Computed values

Zr2NiAu3Al2 (P3m1); DFT-HSE06; elastic constant C33: 276.2 GPa; elastic constant C44: 62.09 GPa; Poisson's ratio (Hill average): 0.311
Ti$_2$InS (R-3m); DFT-PBEsol; elastic constant C33: 177.6 GPa; elastic constant C44: 61.31 GPa; Poisson's ratio (Hill average): 0.281